Computed values

## 2-atom Pt cluster on CH<sub>3</sub>-covered Si(111) with full coverage of one CH<sub>3</sub> on each top-layer Si atom, lowest form found, unreacted with the surface
PBEsol results
remark: the same calculation in r2SCAN+rVV10 missed its lab check; rests on an intact structure that is metastable against reacting with the surface; the program warned about an electronic state
mean adsorption energy per atom relative to free atoms (positive = exothermic): 2.65 eV

## In cluster with 5 atoms on a free-standing MoS<sub>2</sub> single layer containing V_S at one in 16 top S sites, lowest form found, unreacted with the surface
rev-vdW-DF2 results
remark: the same calculation in r2SCAN+rVV10 missed its lab check; the flat form isn't level
mean adsorption energy per atom relative to free atoms (positive = exothermic): 2.12 eV

## 5-atom Pt cluster on the bare MgO(100) surface, lowest form found, unreacted with the surface
rev-vdW-DF2 results
remark: the same calculation in r2SCAN+rVV10 missed its lab check; the program warned about an electronic state
mean adsorption energy per atom relative to free atoms (positive = exothermic): 4.01 eV

## ruthenium cluster (2 atoms) on SiO<sub>2</sub> (α-cristobalite, (101) surface, 4.9 NH<sub>2</sub> per nm²), lowest form found, unreacted with the surface
HSE06+D3(BJ)//r2SCAN+rVV10 results
remark: the same calculation in r2SCAN+rVV10 missed its lab check; the surface is metastable, as it has a lower form
mean adsorption energy per atom relative to free atoms (positive = exothermic): 2.20 eV

## antimony cluster (n = 5) on a bare TiN(111) substrate with an titanium-terminated surface, lowest form found, unreacted with the surface
RPBE results
remark: the same calculation in r2SCAN+rVV10 missed its lab check; a larger cell may hold a lower, longer shape; the slab's magnetism may be an artefact
mean adsorption energy per atom relative to free atoms (positive = exothermic): 4.10 eV
energy to split into supported clusters of 3 and 2 atoms: -0.40 eV

## clean m-HfO<sub>2</sub>(-111) surface with an adsorbed Ni_5 cluster, lowest form found, unreacted with the surface
rev-vdW-DF2 results
remark: the same calculation in r2SCAN+rVV10 missed its lab check; the program warned about an electronic state
mean adsorption energy per atom relative to free atoms (positive = exothermic): 3.44 eV